## tetragonal HgF2 in No. 136
the relaxation of a second structure type (r²SCAN) results
theoretical Kohn–Sham gap shift on going to the fluorite phase: -0.16 eV
ΔV/V₀ (original structure → fluorite): -14.8 %